Computed values

Crystal	Space group	Case	Method	Result	experiment
orthorhombic Mn2Rh3Si	Cmmm	-	hybrid DFT (HSE06)	theoretical electronic band gap 0.00 eV	-
orthorhombic MgSiN2	Pna21	Zn substituting for Si, 1 in 8	DFT (PBEsol)	net spin magnetisation per cell 2 Bohr magnetons; maximum local spin moment 0.313 Bohr magnetons	-
cubic EuB6	Pm-3m	-	DFT (PBEsol)	lattice parameter a 4.126 angstrom	a = 4.185 Å (cubic)
trigonal Ir2Rh7	P-31m	iron substitutional on iridium, site fraction 1/6	DFT (r2SCAN)	mean density of states in a window of roughly ±0.4 eV centred on EF 1.201 states/eV per atom; spin polarization ratio near the Fermi energy 5.89 %; net spin magnetisation per cell 2.71 Bohr magnetons; maximum local spin moment 3.293 Bohr magnetons	-